Within PBEsol ΔSCF on HSE06 geometries, a Si atom (bonded to 4 C at 1.79 to 1.90 Å; bonded to the added C; 5.8 Å into the 4H-SiC from the interface at the Si face (0001) of 4H-SiC) at interstitial C (charge 0; spin moment 2 μB; 6.8 Å into the 4H-SiC from the interface at the Si face (0001) of 4H-SiC) in a stack of SiO2 on the polar faces of 4H-SiC (remark: atoms' shifts narrowly missed their lab check; one small model of the interface; the frozen core made Si's shifts 12% too large in test molecules) is found to have a Si 2p initial-state shift referenced to the same atom without the defect of -0.17 eV and a contribution of final-state screening to the silicon 2p XPS shift compared with the same atom without the defect of -0.06 eV.